Compound, Symmetry, Theory, Remark, Result
Cs3IPt, Pm-3m, HSE06 hybrid DFT, -, calculated smallest valence-to-conduction band separation at the same k-point 0.87 eV
BrCsMg2Se2, Pmc21, r2SCANh, -, calculated energy gap 3.85 eV
hollandite-type Cr4KO8, -, r2SCAN+rVV10, -, volume 10.6 A^3/atom
Ba6Hf5S16, I4/mmm, r2SCAN+rVV10, -, volume 25.3 A^3/atom
Au2KRbTe2, Amm2, r2SCAN+rVV10, -, crystallographic density Dx 6.03 g/cc; signed distance to the hull of all other phases (positive above) 39 meV per atom; cohesive energy of the solid 3.07 eV atom⁻¹
In2NbTi, P4/mmm, r2SCAN meta-GGA, -, B0 122 GPa
CdF4Tl2, I4/mmm, HSE06 hybrid DFT, -, net magnetic moment μ 0.00 μ_B/atom
Os2Ta3Y, P4/mmm, r2SCAN meta-GGA, -, heat of formation -0.27 eV atom⁻¹
Mn3NaO4, Pm-3m, r2SCAN meta-GGA, -, net magnetic moment μ 0.58 μ_B/atom
PbSiO3, R3m, HSE06 hybrid DFT, -, calculated smallest valence-to-conduction band separation at the same k-point 5.21 eV
TlCaI3, Pm-3m, r2SCAN+rVV10, -, heat of formation -1.26 eV atom⁻¹
FeO8SbV2, Cmmm, r2SCAN+U, -, site magnetic moment (max.) 3.99 μ_B; saturation magnetisation μ_0M_s 0.00 T; E(lowest non-FM order) − E(FM) -34 meV per magnetic atom
HfGeO4, I41/a, HSE06 hybrid DFT, -, calculated energy gap 6.24 eV
F6MoRh, Fm-3m, r2SCAN meta-GGA, -, volume 17.9 A^3/atom
CsCuH3O3, Cmcm, r2SCAN meta-GGA, -, crystallographic density Dx 3.81 g/cc; signed distance to the hull of all other phases (positive above) 61 meV per atom; cohesive energy of the solid 3.61 eV atom⁻¹
Cl7CoMoZn, Cmc21, DFT (PBE), -, site magnetic moment (max.) 2.26 μ_B; saturation magnetisation μ_0M_s 0.00 T
Ag3GdLi6, C2/m, r2SCAN meta-GGA, -, net magnetic moment μ 0.00 μ_B/atom
LiMnGaF7, P-1, r2SCAN+U, -, crystallographic density Dx 4.03 g/cc; signed distance to the hull of all other phases (positive above) 23 meV per atom
CdLi2S4Si, I-42m, HSEsol, -, heat of formation -1.09 eV atom⁻¹
AlBBaO4, R3, r2SCAN meta-GGA, -, volume 13.5 A^3/atom
Be2Mg3N6Zr2, R-3m, r2SCAN meta-GGA, -, crystallographic density Dx 4.54 g/cc; signed distance to the hull of all other phases (positive above) 54 meV per atom; cohesive energy of the solid 5.46 eV atom⁻¹
CsF4Mn, P4/mmm, r2SCAN+U, -, calculated smallest valence-to-conduction band separation at the same k-point 1.94 eV
ClErH2O2, P21/m, HSE06 hybrid DFT, 4f levels left out, calculated energy gap 6.24 eV
CrFe2Na3O6, C2/m, r2SCAN+U, -, crystallographic density Dx 4.35 g/cc; signed distance to the hull of all other phases (positive above) -1 meV per atom
Rb2HfBr6, P-3m1, r2SCAN+rVV10, -, net magnetic moment μ 0.00 μ_B/atom
AlH6Li2Na, P1, r2SCAN meta-GGA, -, volume 9.8 A^3/atom
La2GeBr2, R-3m, r2SCAN+rVV10, -, heat of formation -1.73 eV atom⁻¹
GeTeTh, P4/nmm, r2SCAN+rVV10, -, heat of formation -1.11 eV atom⁻¹
CsIrSe2, R-3m, r2SCAN+rVV10, -, volume 25.0 A^3/atom
FeCoGaGe, F-43m, r2SCAN meta-GGA, -, net magnetic moment μ 0.00 μ_B/atom
B2Ir7La3, R-3m, r2SCAN meta-GGA, -, B0 197 GPa
AlCr2KO8, R-3, r2SCAN meta-GGA, -, calculated smallest valence-to-conduction band separation at the same k-point 3.00 eV